[LDA] monoclinic (P21/c) HfO2 with Gd on 12.5% of the cation sites, Ce on 6.25% of the cation sites and compensating vacancies on 3.12% of the O sites, stress-free, one quasi-random Hf26Gd4Ce2O62 cell (remark: not checked against measurements): direction-averaged optical permittivity = 5.00
[r2SCAN+rVV10] vacancy-compensated Be-doped HfO2 (monoclinic, P21/c) with 6.25% Be on cation sites and 3.12% vacancies on O sites, zero stress, one Hf30Be2O62 special quasirandom structure (SQS) (remark: not checked against measurements): direction-averaged optical permittivity = 4.41
[PBEsol] Te-doped tetragonal ZrO2 (P42/nmc) with 12.5% of the cation sites substituted, zero stress, one Zr28Te4O64 special quasirandom structure (SQS) (remark: not checked against measurements; the cell is held, and may deform if free): direction-averaged optical permittivity = 5.88
[LDA] Pca2₁ Hf0.5Zr0.5O2 with Sc on 12.5% and Nb on 12.5% of the cation sites, zero stress, one Hf12Zr12Sc4Nb4O64 special quasirandom structure (SQS) (remark: not checked against measurements): direction-averaged optical permittivity = 5.56
[LDA] polar Pca2₁ phase of HfO2 with 12.5 cat.% Y and F on 6.25% of anion sites, zero stress, one Hf28Y4O60F4 special quasirandom structure (SQS) (remark: not checked against measurements): direction-averaged optical permittivity = 4.91
[r2SCAN+rVV10] (Sc, Nb) co-doped monoclinic ZrO2 (P21/c) with 3.12% Sc and 3.12% Nb on the cation sites, zero stress, one Zr30ScNbO64 special quasirandom structure (SQS) (remark: not checked against measurements): direction-averaged optical permittivity = 4.93
[LDA] tetragonal (P42/nmc) Hf0.5Zr0.5O2 with Ge on 6.25% of the cation sites, clamped to the polar phase's (111) plane at -1% biaxial strain, in its own lowest orientation, one quasi-random Hf15Zr15Ge2O64 cell (remark: not checked against measurements; the tetragonal cell is distorted, and is tetragonal only on average): direction-averaged optical permittivity = 5.27
[r2SCAN] P42/nmc tetragonal Hf0.5Zr0.5O2, La on 12.5% of cation sites, compensating O vacancies on 3.12% of O sites, zero stress, one Hf14Zr14La4O62 special quasirandom structure (SQS) (remark: not checked against measurements; the tetragonal cell is distorted, and is tetragonal only on average): direction-averaged optical permittivity = 4.82
[r2SCAN] vacancy-compensated Cr-doped ZrO2 (monoclinic, P21/c) with 6.25% Cr on cation sites and 1.56% vacancies on O sites, zero stress, one Zr30Cr2O63 special quasirandom structure (SQS) (remark: not checked against measurements): direction-averaged optical permittivity = 4.86
[LDA] P42/nmc tetragonal ZrO2, Lu on 6.25% of cation sites, compensating O vacancies on 1.56% of O sites, coherent with the (001) plane of the polar phase at -2% biaxial strain, in its own most stable orientation, one SQS supercell (Zr30Lu2O63) (remark: not checked against measurements): direction-averaged optical permittivity = 5.53
[PBEsol] P42/nmc tetragonal Hf0.5Zr0.5O2, Y on 6.25% of cation sites, compensating O vacancies on 1.56% of O sites, coherent with the (111) plane of the polar phase at +1% biaxial strain, in its own most stable orientation, one SQS supercell (Hf15Zr15Y2O63) (remark: not checked against measurements; the tetragonal cell is distorted, and is tetragonal only on average): direction-averaged optical permittivity = 5.25
[HSE06] tetragonal Hf0.5Zr0.5O2:Sc,Ta (P42/nmc, 12.5% Sc and 12.5% Ta relative to all cations), zero stress, one Hf12Zr12Sc4Ta4O64 special quasirandom structure (SQS) (remark: not checked against measurements; the tetragonal cell is distorted, and is tetragonal only on average): direction-averaged optical permittivity = 4.55
[r2SCAN] tetragonal (P42/nmc) ZrO2 with Gd on 12.5% of the cation sites and compensating vacancies on 3.12% of the O sites, stress-free, one quasi-random Zr28Gd4O62 cell (remark: not checked against measurements; the tetragonal cell is distorted, and is tetragonal only on average; the cell is held, and may deform if free): direction-averaged optical permittivity = 4.94
[PBEsol] tetragonal (P42/nmc) ZrO2 with Y on 6.25% of the cation sites, compensating vacancies on 1.56% of the O sites and uncompensated vacancies on 1.56% of the O sites, stress-free, one quasi-random Zr30Y2O62 cell (remark: not checked against measurements): direction-averaged optical permittivity = 5.77
[PBEsol] tetragonal Hf0.5Zr0.5O2:Y,Ta (P42/nmc, 3.12% Y and 3.12% Ta relative to all cations), zero stress, one Hf15Zr15YTaO64 special quasirandom structure (SQS) (remark: not checked against measurements): direction-averaged optical permittivity = 5.38
[HSE06] HfO2 in the polar orthorhombic Pca2_1 structure with La replacing 12.5% and Ti replacing 6.25% of the cations, charge-balanced by vacancies on 3.12% of the O sites, zero stress, one Hf26La4Ti2O62 special quasirandom structure (SQS) (remark: not checked against measurements; the polar phase is strongly distorted): direction-averaged optical permittivity = 4.40